Relaxed structures from a DFT study of CH3NCH2 adsorbed on Si-terminated Mo5Si3(110)

They can include metastable forms and reference structures, such as a clean host or a free molecule. Learned potentials proposed many of the starting structures, and made any amorphous part.

A slab (C2H5Mo30NSi24), relaxed in rev-vdW-DF2 with the first 21 atoms held:
62
Lattice="10.0396 0 0 -0.743 10.012 0 0 0 22.5" pbc="T T F"
Si 9.141 0.834 6
Si 7.344 2.503 6
Si 5.547 4.172 6
Si 3.75 5.84 6
Si 1.953 7.509 6
Si 0.156 9.178 6
Mo 6.842 0.161 7.01
Mo 1.4 1.508 7.01
Mo 3.248 3.498 7.01
Mo 7.846 4.845 7.01
Mo -0.346 6.835 7.01
Mo 4.251 8.183 7.01
Si 4.121 0.834 7.129
Si 0.527 4.172 7.129
Si 6.973 7.509 7.129
Mo 8.93 2.409 8.058
Mo 5.758 2.597 8.058
Mo 5.335 5.746 8.058
Mo 2.164 5.935 8.058
Mo 1.741 9.083 8.058
Mo 8.61 9.272 8.058
Mo 5 0.018 9.415
Si 0.779 0.839 9.383
Si 7.47 0.838 9.38
Mo 3.227 1.664 9.43
Si 3.869 4.166 9.383
Si 7.209 4.181 9.373
Mo -0.368 5.003 9.42
Mo 7.844 6.699 9.421
Si 0.27 7.52 9.373
Si 3.622 7.506 9.38
Mo 6.086 8.331 9.426
Mo 1.397 3.363 9.54
Mo 8.97 2.453 10.727
Mo 5.74 2.602 10.732
Mo 5.318 5.75 10.723
Mo 2.123 5.891 10.727
Mo 1.735 9.101 10.732
Mo 8.604 9.288 10.723
Mo 6.842 0.162 11.728
Mo 7.801 4.875 11.723
Mo -0.379 6.878 11.724
Mo 4.25 8.183 11.728
Si 4.175 0.784 11.788
Mo 1.462 1.468 11.835
Mo 3.292 3.439 11.835
Si 6.959 7.521 11.83
Si 0.35 4.337 11.966
Si 9.134 0.856 12.742
Si 7.367 2.512 12.74
Si 3.727 5.845 12.743
Si 1.945 7.486 12.74
Si 5.566 4.181 12.793
Si 0.148 9.158 12.793
N 2.063 2.741 13.444
C 0.998 3.732 13.69
H 0.163 3.277 14.26
H 1.39 4.598 14.261
H 3.405 1.477 14.492
C 2.62 2.217 14.698
H 1.821 1.737 15.292
H 3.056 3.044 15.287

A slab (C2H5Mo30NSi24), relaxed in rev-vdW-DF2 with the first 21 atoms held:
62
Lattice="10.0396 0 0 -0.743 10.012 0 0 0 22.5" pbc="T T F"
Si 9.141 0.834 6
Si 7.344 2.503 6
Si 5.547 4.172 6
Si 3.75 5.84 6
Si 1.953 7.509 6
Si 0.156 9.178 6
Mo 6.842 0.161 7.01
Mo 1.4 1.508 7.01
Mo 3.248 3.498 7.01
Mo 7.846 4.845 7.01
Mo -0.346 6.835 7.01
Mo 4.251 8.183 7.01
Si 4.121 0.834 7.129
Si 0.527 4.172 7.129
Si 6.973 7.509 7.129
Mo 8.93 2.409 8.058
Mo 5.758 2.597 8.058
Mo 5.335 5.746 8.058
Mo 2.164 5.935 8.058
Mo 1.741 9.083 8.058
Mo 8.61 9.272 8.058
Mo 5.005 0.015 9.412
Si 0.777 0.837 9.379
Si 7.48 0.83 9.379
Mo 3.245 1.667 9.42
Mo 1.406 3.355 9.412
Si 3.873 4.188 9.398
Si 7.209 4.182 9.394
Mo -0.351 4.991 9.431
Mo 7.854 6.694 9.436
Si 0.29 7.501 9.385
Si 3.623 7.485 9.396
Mo 6.09 8.323 9.431
Mo 8.958 2.434 10.738
Mo 5.772 2.549 10.737
Mo 1.754 9.113 10.717
Mo 8.602 9.263 10.734
Mo 5.339 5.751 10.822
Mo 2.136 5.912 10.793
Mo 6.845 0.147 11.735
Mo 1.429 1.535 11.732
Mo 3.219 3.395 11.747
Mo 7.942 4.894 11.745
Mo -0.372 6.822 11.742
Mo 4.284 8.308 11.719
Si 4.127 0.841 11.807
Si 0.565 4.163 11.84
Si 6.97 7.521 11.835
Si 5.648 4.12 12.692
Si 1.955 7.603 12.745
Si 9.156 0.837 12.762
Si 7.401 2.515 12.76
Si 3.749 6.054 12.76
Si 0.154 9.194 12.754
N 4.292 3.763 13.852
H 4.824 1.795 14.432
C 3.751 5.041 14.377
H 2.725 4.895 14.757
C 4.367 2.697 14.863
H 3.351 2.449 15.206
H 4.379 5.455 15.188
H 4.972 3.03 15.725
